Simulation summary

tetragonal Au1 Cu2 Mg2 Sc2 Zn1 [#115] | r2SCAN | wavelength (dip in reflectance): 440 nm | reflectance (dip in reflectance): 37 %
cubic Ba1 Si6 [#229] | r2SCAN | wavelength (dip in reflectance): 670 nm | reflectance (dip in reflectance): 23 %
hexagonal As2 Mg1 Pd2 Y1 [#194] | r2SCAN | wavelength (dip in reflectance): 510 nm | reflectance (dip in reflectance): 34 %
cubic Ga6 In1 Y12 [#204] | r2SCAN | wavelength (dip in reflectance): 720 nm | reflectance (dip in reflectance): 53 %